Calculated properties

r2SCAN gives Ca3Al2Ge4 (C2/m) (remark: metallic, and in good metals electrons carry most of the heat) a bulk over shear modulus of 1.49, a longitudinal sound speed of 5.28 km/s, a transverse sound speed of 3.14 km/s, a mean sound speed of 3.48 km/s, a Debye temperature of 368 K and a minimum lattice thermal conductivity of 0.81 W/(m K). r2SCAN predicts that Fe2RhPt (Cmmm) (remark: metallic, and in good metals electrons carry most of the heat) has a bulk over shear modulus of 2.25, a longitudinal sound speed of 5.22 km/s, a transverse sound speed of 2.76 km/s, a mean sound speed of 3.09 km/s, a Debye temperature of 386 K and a minimum lattice thermal conductivity of 1.1 W/(m K). r²SCAN+rVV10 predicts that C20H24N2O6S2 (P-1) has a bulk over shear modulus of 2.15, a longitudinal sound speed of 3.77 km/s, a transverse sound speed of 2.02 km/s, a mean sound speed of 2.25 km/s, a Debye temperature of 322 K and a minimum lattice thermal conductivity of 1.0 W/(m K). r²SCAN+rVV10 predicts that Ag2CdSnSe3S (Cm) has a bulk over shear modulus of 4.48, a longitudinal sound speed of 3.52 km/s, a transverse sound speed of 1.46 km/s, a mean sound speed of 1.65 km/s, a Debye temperature of 165 K and a minimum lattice thermal conductivity of 0.40 W/(m K). r2SCAN predicts that Sr2Cu3GaGe4 (P-4m2) (remark: metallic, and in good metals electrons carry most of the heat) has a bulk over shear modulus of 2.09, a longitudinal sound speed of 4.42 km/s, a transverse sound speed of 2.39 km/s, a mean sound speed of 2.67 km/s, a Debye temperature of 298 K and a minimum lattice thermal conductivity of 0.72 W/(m K). r2SCAN gives Rh3Al4 (R-3m) (remark: metallic, and in good metals electrons carry most of the heat) a bulk over shear modulus of 2.34, a longitudinal sound speed of 6.34 km/s, a transverse sound speed of 3.31 km/s, a mean sound speed of 3.70 km/s, a Debye temperature of 451 K and a minimum lattice thermal conductivity of 1.2 W/(m K). r²SCAN+rVV10 predicts that Ag2Sn3Te4 (C2/m) has a bulk over shear modulus of 1.75, a longitudinal sound speed of 3.08 km/s, a transverse sound speed of 1.75 km/s, a mean sound speed of 1.95 km/s, a Debye temperature of 189 K and a minimum lattice thermal conductivity of 0.39 W/(m K). r²SCAN+rVV10 predicts that C20H38N2O8 (P-1) has a bulk over shear modulus of 2.05, a longitudinal sound speed of 3.96 km/s, a transverse sound speed of 2.15 km/s, a mean sound speed of 2.40 km/s, a Debye temperature of 362 K and a minimum lattice thermal conductivity of 1.2 W/(m K). r2SCAN predicts that MnV3S6 (P6322) has a bulk over shear modulus of 1.19, a longitudinal sound speed of 5.71 km/s, a transverse sound speed of 3.59 km/s, a mean sound speed of 3.95 km/s, a Debye temperature of 458 K and a minimum lattice thermal conductivity of 1.1 W/(m K). r2SCAN gives Y2FeCoGe2C (Cm) (remark: metallic, and in good metals electrons carry most of the heat) a bulk over shear modulus of 1.62, a longitudinal sound speed of 5.49 km/s, a transverse sound speed of 3.20 km/s, a mean sound speed of 3.55 km/s, a Debye temperature of 417 K and a minimum lattice thermal conductivity of 1.0 W/(m K). r2SCAN predicts that V4Cr3Ru (Pmmm) (remark: metallic, and in good metals electrons carry most of the heat) has a bulk over shear modulus of 1.78, a longitudinal sound speed of 6.10 km/s, a transverse sound speed of 3.46 km/s, a mean sound speed of 3.85 km/s, a Debye temperature of 489 K and a minimum lattice thermal conductivity of 1.3 W/(m K). r²SCAN+rVV10 predicts that In5Ga2Bi4 (P-1) (remark: metallic, and in good metals electrons carry most of the heat) has a bulk over shear modulus of 3.97, a longitudinal sound speed of 2.37 km/s, a transverse sound speed of 1.03 km/s, a mean sound speed of 1.16 km/s, a Debye temperature of 114 K and a minimum lattice thermal conductivity of 0.27 W/(m K).